Computed values

* orthorhombic Si2GeO6 [C222]: r²SCAN+rVV10 (remark: doubtful: it includes the strain energy of another functional's geometry) excess enthalpy over a mechanical mixture of P6222 SiO2 and P6222 GeO2 4.328 meV atom⁻¹